With PBEsol, we obtain for SnGe4Si [P3m1] (remark: doubtful: it includes the strain energy of another functional's geometry) an E_form of 0.06 eV per atom.